{"compound": "Pb2Na2Se3", "space_group": "No. 12", "method": "DFT-r2SCAN", "mean distance from the Na site to its 6 nearest neighbours [Å]": 3.111}
{"compound": "Na2BiSbSe4", "space_group": "P2/m", "method": "DFT-HSE06", "mean distance from the Na site to its 6 nearest neighbours [Å]": 3.046}
{"compound": "InTl2NaBr4", "space_group": "No. 10", "method": "DFT-r2SCAN", "mean distance from the Na site to its 6 nearest neighbours [Å]": 3.103}